Simulation summary

[DFT-HSE06] monoclinic HfO2 (P21/c), Te on O's site, on the O site with 4 Hf neighbours at a mean 2.20 Å, net spin 1 μB at charge +5 and 0 μB at charge +4, in a metastable form at charge +4 (remark: it has rearranged away from the named sites; one charge is never the lowest (negative U); an unsure charge correction; the host also self-traps holes; such energies were too low in their lab check): vertical emission energy if radiative (hole capture at charge +4) = 0.27 eV, vertical photoionization energy (hole release from charge +5) = 2.09 eV